Crystal	Symmetry	Theory	Result
monoclinic Ag2 Hg1 S1 Se3 Si1	Cm, #8	r2SCAN+rVV10	nearest-neighbour bond length d(Si–S) 2.10 Å; nearest-neighbour bond length d(Si–Se) 2.30 Å; nearest-neighbour bond length d(Ag–S) 2.48 Å; nearest-neighbour bond length d(Hg–Se) 2.63 Å
monoclinic iron chromium sulfide FeCr₂S₄	C2/m, #12	r²SCAN	nearest-neighbour bond length d(Cr–S) 2.35 Å; nearest-neighbour bond length d(Fe–S) 2.43 Å
monoclinic barium calcium aluminum phosphide Ba₂CaAl₂P₄	C2/m, #12	r2SCAN+rVV10	nearest-neighbour bond length d(Al–P) 2.30 Å; nearest-neighbour bond length d(Ca–P) 2.87 Å; nearest-neighbour bond length d(Ba–P) 3.23 Å
rhombohedral zinc nickel oxide ZnNi₃O₇	R3̄, #148	r2SCAN+U	nearest-neighbour bond length d(Ni–O) 1.83 Å; nearest-neighbour bond length d(Zn–O) 1.93 Å
normal spinel Li₂ZnCl₄	-	r²SCAN	nearest-neighbour bond length d(Zn–Cl) 2.29 Å; nearest-neighbour bond length d(Li–Cl) 2.55 Å
monoclinic lithium lanthanum osmium oxide LiLa₂OsO₆	P2₁/c, #14	r²SCAN	nearest-neighbour bond length d(Os–O) 1.96 Å; nearest-neighbour bond length d(Li–O) 2.09 Å; nearest-neighbour bond length d(La–O) 2.41 Å
monoclinic Br4 Cl2 K2 Nb1	C2/m, #12	r2SCAN+rVV10	nearest-neighbour bond length d(Nb–Cl) 2.37 Å; nearest-neighbour bond length d(Nb–Br) 2.60 Å; nearest-neighbour bond length d(K–Cl) 3.24 Å
orthorhombic I1 Sb1 Se1	Pnma, #62	r2SCAN+rVV10	nearest-neighbour bond length d(Sb–Se) 2.62 Å; nearest-neighbour bond length d(Sb–I) 3.14 Å
hexagonal scandium iron tin germanide ScFe₆Sn₄Ge₂	P6/mmm, #191	r²SCAN	nearest-neighbour bond length d(Fe–Ge) 2.51 Å; nearest-neighbour bond length d(Fe–Sn) 2.76 Å; nearest-neighbour bond length d(Sc–Sn) 2.86 Å
tetragonal Ge1 P2 Zn1	P4̄m2, #115	r²SCAN	nearest-neighbour bond length d(Zn–P) 2.34 Å; nearest-neighbour bond length d(Ge–P) 2.35 Å
NdVO4	I41/amd	r²SCAN	nearest-neighbour bond length d(V–O) 1.71 Å; nearest-neighbour bond length d(Nd–O) 2.42 Å
monoclinic lanthanum phosphide LaP₇	P2₁/c, #14	r²SCAN	NN P–P separation 2.16 Å; nearest-neighbour bond length d(La–P) 3.09 Å